1. clean ruthenium (0001) versus OH-terminated amorphous Al2O3 (7.2 OH/nm²), initial uptake of bis(ethylcyclopentadienyl)ruthenium after the inhibitor butanal (100 Pa; a layer with a one-molecule gap in each cell wherever it stays), gas-phase precursor at a pressure of 10 Pa: transition-state theory on optB88-vdW//r²SCAN+rVV10 (no better than guessing on published processes) (remark: r2SCAN+rVV10 missed its lab check on sticking probabilities; first steps on ideal surfaces, not a film's selectivity; one patch of a glass that a learned potential made; the limits are for a further step that takes 1 s or no time; the slab has a lower form; this approach missed its lab check on selectivity; uptake on Al2O3 is rough; uptake on Ru(0001) may be too high) lower limit of log_10[R_uptake(Ru(0001))/R_uptake(Al2O3)] at 150 °C 0.0, upper bound of log_10(r_Ru(0001)/r_Al2O3), r = uptake rate, at 150 °C 14.1